The (10-10) surface of Y3IrNi2Al3 in P-62m (6.0 Å film) was studied in HSE06 (remark: doubtful: it includes the strain energy of another functional's geometry), where its specific surface energy equals 1.46 J m-2.
the Ni₅Ge(100) surface in C2/m, #12 (7.4 Å film) was studied in PBEsol, where its specific surface energy equals 2.55 J m-2.